Pd3Ag2Sn (space group Cmmm), (010) surface, 18.4 Å film | vdW-DF (remark: doubtful: it includes the strain energy of another functional's geometry) | surface formation energy: 1.0 J m⁻²
monoclinic Nb2Mo4IrAl (space group Pm), neutral antisite iridium on the niobium sublattice (Ir(Nb)) (site 1 of 2), supercell size: 32 atoms | HSE | density of states within about 0.4 eV of the Fermi energy: 0.704 states/eV per atom